Computed values

compound & symmetry & case & functional & remark & result \\
\hline
a Si dangling bond (backed by two Si and one O) near the interface of HfO2/SiO2 on Si(001) & - & 0.6 Å into the Si from interface 1, the upper (001) face of Si against SiO2, total charge 0, reaction: Si-H + HCl → Si-Cl + H2 & r2SCAN + transition-state theory with a kT/h prefactor & one path at one site in one model; not checked against measurements & log10(k$_{f}$/s⁻¹) with zero-point energy correction at 125 °C -20.5; log10(k$_{f}$/s⁻¹) with zero-point energy correction at 400 °C -6.6 \\
a-Al$_{2}$O$_{3}$ with a surface OH coverage of 7.2 per nm² & - & HfCl4 adsorbed on a full inhibitor layer of ethanol (bound by EtOH + OH* → C2H5O* + H2O; 5.4 per nm²), supercell area of 1.11 nm² & transition-state theory on HSE06-D3(BJ)//r2SCAN+rVV10 & not checked against measurements; one patch of a glass that a learned potential made; the slab has a lower form; with estimated vibrations & Arrhenius E$_{a}$ for molecular desorption at 250 °C 0.94 eV; log10 of the first-order rate constant for molecular desorption in s⁻¹ at 150 °C 5.8; log10 of the first-order rate constant for molecular desorption in s⁻¹ at 250 °C 8.0; log10 of the first-order rate constant for molecular desorption in s⁻¹ at 350 °C 9.4 \\
gas-phase dissociative ionization e⁻ + SiH(NHMe) → Si(NHMe) + H⁺ + 2 e⁻ & - & - & r2SCAN-D4//ωB97X-D3(BJ) & not checked against measurements & thermochemical threshold at 0 K 16.68 eV \\
slab model of the monoclinic Hf$_{0.5}$Zr$_{0.5}$O$_{2}$ (101) surface (P21/c, free-standing, 7 cation layers) & - & alternating Hf and Zr planes, bare surfaces & r2SCAN+rVV10 & not checked against measurements & cation layer 1 effective coordination number (layers numbered from the surface, mean of top and bottom) 4.8; cation layer 2 effective coordination number (layers numbered from the surface, mean of top and bottom) 5.85; cation layer 3 effective coordination number (layers numbered from the surface, mean of top and bottom) 6.7; cation layer 4 effective coordination number (layers numbered from the surface, mean of top and bottom) 6.5 \\
clean (001) surface of C54-type TiSi$_{2}$ & - & reaction [C2H6N]* + Ru(tmm)(CO)3 → [C2H6N]Ru(tmm)(CO)2* + CO (Ru(tmm)(CO)3 = tricarbonyl(trimethylenemethane)ruthenium) at a full inhibitor layer of bis(dimethylamino)dimethylsilane (bound by SiMe2(NMe2)2 → SiC4H12N* + C2H6N*; 1.3 per nm²), surface cell area 1.57 nm², p = 10 Pa & transition-state theory on optB88-vdW//r2SCAN+rVV10 & not checked against measurements; a higher saddle may lie on the way; from a constrained structure, not a true saddle; the constraint may raise the top; the slab has a lower form; the true top may be higher; with estimated vibrations & common logarithm of the net per-site reaction rate in s⁻¹ at 150 °C, competition from other reactions ignored -31.1; common logarithm of the net per-site reaction rate in s⁻¹ at 250 °C, competition from other reactions ignored -25.6; common logarithm of the net per-site reaction rate in s⁻¹ at 350 °C, competition from other reactions ignored -21.8 \\
ferroelectric LiNbO$_{3}$ & - & Ge replacing Li (Ge$_{Li}$) & DD-RSH-CAM & - & trap level E$_{t}$ − E$_{v}$ (+1/+3) 4.94 eV; trap depth E$_{c}$ − E$_{t}$ (+1/+3) 1.35 eV \\
fully OH-covered 4H-SiC(0001) with one OH on each top Si site & - & reaction OH* + aniline → NHPh* + H2O, supercell area of 0.98 nm² & HSE06-D3(BJ)//r2SCAN+rVV10 & r2SCAN+rVV10 missed its lab check on barriers; a higher saddle may lie on the way; an unconfirmed saddle; on the hexagonally stacked one of this polytype's two terraces & activation energy from the adsorbed state 3.20 eV; apparent activation energy relative to the separated reactants 2.56 eV \\
cyclo[C(CCH3)CCHCHCH] adsorbed on Si-terminated NiSi2(111) & - & - & r2SCAN+rVV10//rev-vdW-DF2 & the same calculation in rev-vdW-DF2 missed its lab check & reaction energy of formation from gaseous CH$_{4}$ and gaseous H$_{2}$ 8.57 eV \\
monolayer MoS2, with one top S in 16 missing & - & etch step SOCl2(g) → Cl (on 3 Mo) + SOCl (near the surface, with no covalent bond to it) (SOCl2 breaking its S-Cl bond), in-plane cell area of 1.40 nm² & r2SCAN+rVV10 & so low a frequency is only rough & lower bound on the magnitude of the TS imaginary frequency 126 cm⁻¹ \\
amorphous In-Ga oxide (In:Ga = 1:1) & - & Ga atom (bonded to 4 O at 1.84 to 1.89 Å), defect-free, quenched sample 3 & HSE06 on r2SCAN geometries & such values missed their lab check; a learned potential made the glass & C_Q (e²qQ/h) of ⁷¹Ga 13.7 MHz \\
Ca-Ti co-doped wurtzite Al$_{0.75}$Sc$_{0.25}$N with 8.33% Ca and 8.33% Ti on the cation sites & - & stress-free, Al$_{28}$Sc$_{12}$Ti$_{4}$Ca$_{4}$N$_{48}$ SQS supercell, one configuration & DFT-r2SCAN & not checked against measurements & unit-cell edge length a 3.307 angstrom; c lattice parameter 5.030 angstrom \\
In-Ga-Zn oxide (amorphous, 5:1:6 metal atomic ratio) & - & O atom (neighbours Zn at 1.91 Å (which has 4 O), In at 2.15 Å (5 O), In at 2.35 Å (6 O), In at 2.43 Å (6 O); 2.79 Å from the defect) at an O vacancy (charge +2; the missing O was bonded to 2 In and 2 Zn; nearest metals Zn at 1.9 Å, In at 2.2 Å, In at 2.3 Å, Zn at 2.6 Å and Ga at 3.2 Å) & r2SCAN ΔSCF & not checked against measurements; a learned potential made the glass; without the cell's charged background, about 0.2 eV higher per unit of positive charge & ΔE$_{B}$(O 1s) with respect to the pristine-film O average -0.28 eV \\
PO* on Al/Ni-terminated NiAl(110) & - & - & RPBE//rev-vdW-DF2 & the same calculation in rev-vdW-DF2 missed its lab check & ΔE$_{f}$ (vs. H$_{2}$O(g), PH$_{3}$(g), H$_{2}$(g)) -0.32 eV \\
an isolated pair of neutral Al and Bi atoms & - & lowest electronic state found, spin-unrestricted & scalar-relativistic r2SCAN & - & N↑ − N↓ at 2 Å separation 0.00; N↑ − N↓ at 2.2 Å separation 2; N↑ − N↓ at 2.4 Å separation 2 \\
Cl adsorbed on clean Mo(110), coverage 3.6 nm⁻² & - & cell area 0.84 nm² & r2SCAN+rVV10 & from a provisional projection & mean Cl-Mo ICOHP for added Cl bonded to 3 Mo -2.03 eV; avg. Cl-Mo bond order from ICOBI, added Cl on 3 Mo 0.29 \\
antipolar Pbca-ZrO$_{2}$ with 12.5% of the host cations replaced by gallium and 12.5% by tantalum & - & stress-free, Zr$_{24}$Ga$_{4}$Ta$_{4}$O$_{64}$ SQS supercell, one configuration & r2SCAN+rVV10 & not checked against measurements & energy above the polar orthorhombic phase (Pca2_1) 17.0 meV per formula unit \\
isolated system of one neutral argon atom and one neutral scandium atom & - & lowest state found, E(AB) − E(A) − E(B) & scalar-relativistic Hartree-Fock & not checked against measurements & V(r = 0.5 Å) 856.3 eV; V(r = 0.6 Å) 522.4 eV; V(r = 0.7 Å) 336.1 eV; V(r = 0.8 Å) 212.1 eV; V(r = 0.9 Å) 135.7 eV; V(r = 1 Å) 92.44 eV \\
low-density non-crystalline InGaZnO$_{4}$ (mass density 4.75 g/cm³) & - & Zn atom (bonded to 4 O at 1.95 to 2.01 Å), quenched, defect-free, sample ID 6 & DFT-r2SCAN & such values missed their lab check; a learned potential made the glass & QCC C_Q for Zn-67 31.3 MHz; asymmetry parameter η of the electric field gradient tensor 0.32 \\
gas-phase dissociative electron attachment e⁻ + TiCl3(NHMe) → TiCl2(NHMe)⁻ + Cl & - & - & ωB97M-V//ωB97X-D3(BJ) & not checked against measurements; unsure, as CCSD(T) disagrees & thermochemical threshold at 0 K 2.65 eV \\
reaction Ni(iPr-amd)* → Ni(CH3CH(CH3)NC(CH2)NCH(CH3)CH3)* + H* on Ni/Si-terminated NiSi(111) & - & iPr-amd: N,N'-diisopropylacetamidinate & rev-vdW-DF2 & this method missed its lab check & forward activation barrier from the adsorbed reactant 1.56 eV \\
HfCl$_{3}$(PH$_{3}$) + Cl channel of gas-phase HfCl$_{4}$(PH$_{3}$) dissociation & - & - & PBE0-D3(BJ)//ωB97X-D3(BJ) & not checked against measurements & bond dissociation energy at 0 K 5.01 eV \\
isolated system of one neutral phosphorus atom and one neutral osmium atom & - & lowest electronic state obtained, classical binary collision, repulsive part of the potential only, energy in the centre-of-mass frame & scalar-relativistic LDA & not checked against measurements & momentum-transport cross section for collisions at 100 eV 3.86 Å²; momentum-transport cross section for collisions at 300 eV 2.46 Å²; momentum-transport cross section for collisions at 1000 eV 1.31 Å²; momentum-transport cross section for collisions at 3000 eV 0.672 Å² \\
amorphous HfO2 with 6.7 OH per nm², after adsorbing 1.7 HF per nm² & - & 1.20 nm² cell & r2SCAN+rVV10 & a rebuilt layer, which a real surface needn't reach; one patch of a glass that a learned potential made & E$_{VBM}$ − E$_{vac}$ of the slab -6.18 eV; lowest unoccupied state of the slab, referenced to the vacuum level -1.75 eV \\
gaseous HfCp2(OMe)2 & - & name: bis(cyclopentadienyl)dimethoxohafnium & ωB97M-V//ωB97X-D3(BJ) & - & weight of C-centered 2p orbitals in the vertical-ionization hole orbital 78 %; weight of O-centered 2p orbitals in the vertical-ionization hole orbital 14 %; weight of Hf-centered 5d orbitals in the vertical-ionization hole orbital 4 %; hole-orbital RMS radius (vertical ionisation) 2.6 angstrom \\
hydrolytic splitting of the silicon–oxygen bond of Si(OCH$_{2}$CH$_{3}$)$_{3}$-OCH$_{2}$CH$_{3}$ with water as solvent & - & associative mechanism, in pure water, 3 extra water molecules treated explicitly & PBE0-D3(BJ)/SMD//B3LYP-D4 & this method missed its lab check & Gibbs free energy of the reactant complex relative to the separated reactants at 25 °C 11.2 kJ/mol; free energy of TS1 with respect to the isolated reactants at 25 °C (Si–O formation with 3 H transfers) 97.0 kJ/mol; G$_{rel}$ of the 1st intermediate (adduct, T = 25 °C, referenced to separated reactants) 57.1 kJ/mol; ΔG(IM2) relative to isolated reactants (adduct, T = 25 °C) 98.9 kJ/mol; relative Gibbs energy of the post-reaction complex (25 °C, separated reactants as zero) -0.1 kJ/mol \\
MoSi$_{2}$ & I4/mmm, No. 139 & O at an interstitial site (O$_{i}$) & RPBE & not checked against measurements & relative formation energy of O (most stable site = 0) under extreme Mo-rich conditions, at which a native defect forms at no energy cost 1.24 eV; relative formation energy of O (most stable site = 0) under extreme Si-rich conditions, at which a native defect forms at no energy cost 3.05 eV; relative formation energy of O (most stable site = 0) at chemical potentials midway between the two limits 0.37 eV \\
gas-phase reaction e + Ni(CO)(PF$_{3}$) → CO⁺ + Ni(PF$_{3}$) + 2e & - & - & PBE0-D3(BJ)//ωB97X-D3(BJ) & not checked against measurements & thermochemical threshold at 0 K 15.93 eV \\
RuAl & Pm$\bar{3}$m, No. 221 & Au replacing Ru (Au$_{Ru}$) & DFT-r2SCAN & - & Bader charge on Au -1.76 e; μ(Au) 0.0 μ_B; relaxation volume 3.3 Å³; shortest Au-Al interatomic distance 2.68 angstrom; shortest Au-Ru interatomic distance 2.95 angstrom \\
post-reaction complex of the ligand exchange SiH$_{2}$Cl$_{2}$ + Al(C$_{2}$H$_{5}$)$_{3}$ → SiHCl$_{2}$CH$_{2}$CH$_{3}$ + AlH(C$_{2}$H$_{5}$)$_{2}$ in the gas phase & - & spin multiplicity 1 & ωB97M-V//ωB97X-D3(BJ) & not checked against measurements & H$_{rel}$ (298 K, separated reactants as zero) -65.1 kJ/mol \\
antipolar Pbca-Hf$_{0.5}$Zr$_{0.5}$O$_{2}$ with 12.5% of the host cations replaced by lanthanum and 12.5% by niobium & - & stress-free, Hf$_{12}$Zr$_{12}$La$_{4}$Nb$_{4}$O$_{64}$ SQS supercell, one configuration & r2SCAN+rVV10 & - & ECN of La 6.8; mean bond length at La sites 2.370 angstrom; ECN of Hf 6.7; mean bond length at Hf sites 2.143 angstrom; ECN of Zr 6.7; mean bond length at Zr sites 2.154 angstrom \\
V_O with added N near the a-Al$_{2}$O$_{3}$/a-InGa$_{3}$Zn$_{2}$O$_{8}$ interface & - & 1.1 Å into the a-InGa$_{3}$Zn$_{2}$O$_{8}$ from interface 1 & DFT-r2SCAN & one site in one model; a lower structure may be missing; includes a wider rearrangement of the stack; an unsure charge correction; its depth differs with its charge; not checked against measurements & binding energy with respect to atomic N (positive = exothermic binding) at E$_{F}$ = E$_{V}$ of amorphous InGa$_{3}$Zn$_{2}$O$_{8}$ 4.06 eV \\
homogeneous gas-phase protolytic reaction between ZrCl$_{4}$ and HCOOH producing Zr(HCOO)Cl$_{3}$ and HCl & - & - & ωB97X-D3(BJ) & - & reaction entropy change ΔS at 298 K and a pressure of 1 bar -7.8 J/(mol K); ΔZPE of reaction -11.8 kJ/mol \\